Computed values

With r2SCAN, we obtain for hexagonal Ca$_2$Cu$_3$Ga (space group P6$_3$/mmc) an interband ε$_2$ at 3 eV of 8.6 and an interband ε$_2$ at 5 eV of 5.0.
Calculations on Ba2Pd2Al (space group Fdd2) with r2SCAN yield an interband ε$_2$ at 0.5 eV of 43, an interband ε$_2$ at 0.75 eV of 41, an interband ε$_2$ at 1 eV of 34, an interband ε$_2$ at 1.25 eV of 23, an interband ε$_2$ at 1.5 eV of 21 and an interband ε$_2$ at 2 eV of 11.
Calculations on orthorhombic C$_2$CuHf$_4$ (space group Cmcm) with r2SCAN yield an interband ε$_2$ at 0.5 eV of 48, an interband ε$_2$ at 0.75 eV of 31, an interband ε$_2$ at 1 eV of 25, an interband ε$_2$ at 1.25 eV of 27, an interband ε$_2$ at 1.5 eV of 21 and an interband ε$_2$ at 2 eV of 12.
With r2SCAN+rVV10, we obtain for AgSbTe (space group C2/m) an interband ε$_2$ at 0.5 eV of 20, an interband ε$_2$ at 0.75 eV of 16, an interband ε$_2$ at 1 eV of 12, an interband ε$_2$ at 1.25 eV of 12, an interband ε$_2$ at 1.5 eV of 14 and an interband ε$_2$ at 2 eV of 21.
Calculations on hexagonal NdPdSb (space group P6$_3$/mmc) with r2SCAN yield an interband ε$_2$ at 0.5 eV of 2.6, an interband ε$_2$ at 0.75 eV of 1.7, an interband ε$_2$ at 1 eV of 4.4, an interband ε$_2$ at 1.25 eV of 39, an interband ε$_2$ at 1.5 eV of 26 and an interband ε$_2$ at 2 eV of 19.
Calculations on hexagonal Hf$_5$Ti (space group P$\bar{6}$2m) with r2SCAN yield an interband ε$_2$ at 0.5 eV of 20, an interband ε$_2$ at 0.75 eV of 38, an interband ε$_2$ at 1 eV of 44, an interband ε$_2$ at 1.25 eV of 31, an interband ε$_2$ at 1.5 eV of 30 and an interband ε$_2$ at 2 eV of 26.
With r2SCAN, we obtain for trigonal Cu$_8$Ga$_3$Mg (space group P3m1) an interband ε$_2$ at 3 eV of 11 and an interband ε$_2$ at 5 eV of 6.3.
Calculations on trigonal Al$_2$Zn$_7$ (space group P$\bar{3}$1m) with r2SCAN yield an interband ε$_2$ at 3 eV of 12 and an interband ε$_2$ at 5 eV of 1.6.
Calculations on Sc6SnSe3S2 (space group C2/m) with r2SCAN yield an interband ε$_2$ at 0.5 eV of 78, an interband ε$_2$ at 0.75 eV of 29, an interband ε$_2$ at 1 eV of 20, an interband ε$_2$ at 1.25 eV of 14, an interband ε$_2$ at 1.5 eV of 11 and an interband ε$_2$ at 2 eV of 9.2.
Calculations on ZnInSn2 (space group P4/mmm) with r2SCAN yield an interband ε$_2$ at 3 eV of 6.0 and an interband ε$_2$ at 5 eV of 1.3.
Calculations on B82 InNi$_2$ with r2SCAN yield an interband ε$_2$ at 0.5 eV of 100, an interband ε$_2$ at 0.75 eV of 57, an interband ε$_2$ at 1 eV of 33, an interband ε$_2$ at 1.25 eV of 22, an interband ε$_2$ at 1.5 eV of 15 and an interband ε$_2$ at 2 eV of 10.
With r2SCAN, we obtain for monoclinic AlNb$_2$Ti$_6$ (space group C2/m) an interband ε$_2$ at 0.5 eV of 122, an interband ε$_2$ at 0.75 eV of 66, an interband ε$_2$ at 1 eV of 49, an interband ε$_2$ at 1.25 eV of 40, an interband ε$_2$ at 1.5 eV of 30 and an interband ε$_2$ at 2 eV of 22.
Calculations on rhombohedral Mn$_2$Zr (space group R$\bar{3}$m) with r2SCAN yield an interband ε$_2$ at 0.5 eV of 49, an interband ε$_2$ at 0.75 eV of 41, an interband ε$_2$ at 1 eV of 38, an interband ε$_2$ at 1.25 eV of 30, an interband ε$_2$ at 1.5 eV of 25 and an interband ε$_2$ at 2 eV of 23.
Calculations on Ca2Ta2O6F (space group Fd-3m) with r2SCAN yield an interband ε$_2$ at 3 eV of 0.21 and an interband ε$_2$ at 5 eV of 3.7.
With r2SCAN, we obtain for trigonal BaSi$_2$ an interband ε$_2$ at 3 eV of 12 and an interband ε$_2$ at 5 eV of 10.
Calculations on KCu6P2 (space group P4/mmm) with r2SCAN yield an interband ε$_2$ at 3 eV of 7.4 and an interband ε$_2$ at 5 eV of 4.8.
With r2SCAN, we obtain for tetragonal Ir$_4$Nb$_3$Ti (space group P4/mmm) an interband ε$_2$ at 3 eV of 26 and an interband ε$_2$ at 5 eV of 14.
With r2SCAN, we obtain for CaLaPd4Sn2 (space group P-6m2) an interband ε$_2$ at 3 eV of 8.1 and an interband ε$_2$ at 5 eV of 6.8.
With r2SCAN, we obtain for tetragonal Mg$_2$ScZr (space group P4mm) an interband ε$_2$ at 0.5 eV of 48, an interband ε$_2$ at 0.75 eV of 48, an interband ε$_2$ at 1 eV of 41, an interband ε$_2$ at 1.25 eV of 46, an interband ε$_2$ at 1.5 eV of 30 and an interband ε$_2$ at 2 eV of 25.
Calculations on hexagonal HoNiP (space group P6$_3$/mmc) with r2SCAN yield an interband ε$_2$ at 3 eV of 5.9 and an interband ε$_2$ at 5 eV of 8.8.
With r2SCAN+rVV10, we obtain for tetragonal SbSeTh (space group P4/nmm) an interband ε$_2$ at 0.5 eV of 20, an interband ε$_2$ at 0.75 eV of 12, an interband ε$_2$ at 1 eV of 12, an interband ε$_2$ at 1.25 eV of 8.5, an interband ε$_2$ at 1.5 eV of 7.3 and an interband ε$_2$ at 2 eV of 5.3.
With r2SCAN, we obtain for tetragonal AgCu$_2$Pt$_9$ (space group P4/mmm) an interband ε$_2$ at 0.5 eV of 107, an interband ε$_2$ at 0.75 eV of 100, an interband ε$_2$ at 1 eV of 57, an interband ε$_2$ at 1.25 eV of 34, an interband ε$_2$ at 1.5 eV of 26 and an interband ε$_2$ at 2 eV of 21.
Calculations on BaRhBiSb (space group Cmcm) with r2SCAN+rVV10 yield an interband ε$_2$ at 3 eV of 7.4 and an interband ε$_2$ at 5 eV of 9.4.
Calculations on YTi2Si4 (space group Immm) with r2SCAN yield an interband ε$_2$ at 3 eV of 13 and an interband ε$_2$ at 5 eV of 13.
Calculations on cubic As$_7$Mn$_6$Ni$_{16}$ (space group Fm$\bar{3}$m) with r2SCAN yield an interband ε$_2$ at 0.5 eV of 69, an interband ε$_2$ at 0.75 eV of 59, an interband ε$_2$ at 1 eV of 44, an interband ε$_2$ at 1.25 eV of 35, an interband ε$_2$ at 1.5 eV of 24 and an interband ε$_2$ at 2 eV of 16.
Calculations on monoclinic B$_3$CaPt$_6$ (space group Cm) with r2SCAN yield an interband ε$_2$ at 0.5 eV of 67, an interband ε$_2$ at 0.75 eV of 72, an interband ε$_2$ at 1 eV of 46, an interband ε$_2$ at 1.25 eV of 38, an interband ε$_2$ at 1.5 eV of 31 and an interband ε$_2$ at 2 eV of 21.
Calculations on AgAuNb2S4 (space group P-3m1) with r2SCAN yield an interband ε$_2$ at 3 eV of 8.2 and an interband ε$_2$ at 5 eV of 13.
With r2SCAN, we obtain for rhombohedral BaGa$_{12}$Rh$_6$ (space group R$\bar{3}$m) an interband ε$_2$ at 3 eV of 13 and an interband ε$_2$ at 5 eV of 9.4.
Calculations on rhombohedral Au$_2$Sr$_4$Zn (space group R$\bar{3}$m) with r2SCAN yield an interband ε$_2$ at 3 eV of 8.9 and an interband ε$_2$ at 5 eV of 3.3.
With r2SCAN+rVV10, we obtain for rhombohedral CaRhSb$_2$ (space group R3m) an interband ε$_2$ at 0.5 eV of 22, an interband ε$_2$ at 0.75 eV of 14, an interband ε$_2$ at 1 eV of 16, an interband ε$_2$ at 1.25 eV of 20, an interband ε$_2$ at 1.5 eV of 23 and an interband ε$_2$ at 2 eV of 14.
With r2SCAN, we obtain for CaNi2Ge (space group P63/mmc) an interband ε$_2$ at 3 eV of 6.2 and an interband ε$_2$ at 5 eV of 5.0.
With r2SCAN, we obtain for tetragonal GaMn$_2$Ta (space group P4/mmm) an interband ε$_2$ at 0.5 eV of 32, an interband ε$_2$ at 0.75 eV of 21, an interband ε$_2$ at 1 eV of 24, an interband ε$_2$ at 1.25 eV of 25, an interband ε$_2$ at 1.5 eV of 27 and an interband ε$_2$ at 2 eV of 21.